{"compound": "tetragonal Pd4Se(001) grown on orthorhombic BiVO4(010)", "method": "r²SCAN+rVV10", "remark": "this method failed a lab check: work of separation", "work per unit area to separate the interface into two free surfaces [J m⁻²]": 1.16}
{"compound": "TiN(001)/HfC(110) (rock salt structure) stack", "method": "r²SCAN+rVV10", "reversible work per unit area to separate the interface into two free surfaces [J m⁻²]": 2.93, "work of adhesion Wad (at most 2γ_metal) [J m⁻²]": 2.93, "contact angle [degrees]": 50.0, "interfacial distance [angstrom]": 2.05}
{"compound": "cubic GaSb(110) grown on B3 AlSb(110)", "method": "r²SCAN+rVV10", "work per unit area to separate the interface into two free surfaces [J m⁻²]": 1.44, "minimum interfacial distance [angstrom]": 2.65, "interface dipole barrier [eV]": 0.0342}
{"compound": "F-43m ZnS(110) on Cmc21 Cs2Se3(010)", "method": "r²SCAN+rVV10", "work per unit area to separate the interface into two free surfaces [J m⁻²]": 0.181, "minimum interfacial distance [angstrom]": 3.62, "interface dipole barrier [eV]": 0.780}
{"compound": "3C-Ag(100) grown on cubic Fe(100)", "method": "r²SCAN+rVV10", "work per unit area to separate the interface into two free surfaces [J m⁻²]": 3.09, "minimum interfacial distance [angstrom]": 2.75, "contact potential [eV]": 0.483}
{"compound": "C2 Ni5Ge3(100) on Fm-3m Cu(111)", "method": "r²SCAN+rVV10", "work per unit area to separate the interface into two free surfaces [J m⁻²]": 3.13, "minimum interfacial distance [angstrom]": 2.26, "contact potential [eV]": -0.0890}
{"compound": "cubic Ni3Ge(110) grown on A15 W(100), lattice match 3", "method": "r²SCAN+rVV10", "work per unit area to separate the interface into two free surfaces [J m⁻²]": 5.85, "minimum interfacial distance [angstrom]": 2.40, "contact potential [eV]": -0.548}
{"compound": "body-centered cubic Na(111) grown on H-phase Ti2AlN(0001)", "method": "r²SCAN+rVV10", "work per unit area to separate the interface into two free surfaces [J m⁻²]": 1.45, "minimum interfacial distance [angstrom]": 2.97, "contact potential [eV]": -2.19}
{"compound": "trigonal CaMg2As2(0001) grown on emplectite BiCuS2(001)", "method": "r²SCAN+rVV10", "work per unit area to separate the interface into two free surfaces [J m⁻²]": 0.729, "minimum interfacial distance [angstrom]": 2.34, "interface dipole barrier [eV]": -1.02}
{"compound": "cubic PbS(100) grown on hexagonal BN(0001)", "method": "r²SCAN+rVV10", "work per unit area to separate the interface into two free surfaces [J m⁻²]": 0.361, "minimum interfacial distance [angstrom]": 3.47, "interface dipole barrier [eV]": 0.267}
{"compound": "monoclinic Ga2O3(100) grown on tetragonal Ba2ZrO4(001)", "method": "r²SCAN+rVV10", "work per unit area to separate the interface into two free surfaces [J m⁻²]": 0.915, "minimum interfacial distance [angstrom]": 1.95, "interface dipole barrier [eV]": 2.40}
{"compound": "cubic Cs2PbCl6(110) grown on cubic BaSnO3(110)", "method": "r²SCAN+rVV10", "work per unit area to separate the interface into two free surfaces [J m⁻²]": 0.696, "minimum interfacial distance [angstrom]": 2.10, "interface dipole barrier [eV]": -0.355}